DFT results

1. Ca3Ce2ThN6 (C2/m): r²SCAN electron effective mass along [010] 10 m_e, electron effective mass m_e* at 4° from the (001) normal 22 m_e, electron m* at 4° relative to the a axis 34 m_e
2. ordered Cs0.5Rb0.5GdTe2 (P-6m2): r²SCAN+rVV10 electron eff. mass (ab plane) 0.55 m_e, effective electron mass in the c direction 0.75 m_e
3. RbCoAsO4 (R-3): r²SCAN+U electron eff. mass (ab plane) 0.42 m_e, effective electron mass in the c direction 0.54 m_e
4. RbAgSO4 (P31c): r²SCAN electron eff. mass (ab plane) 0.54 m_e, effective electron mass in the c direction 0.70 m_e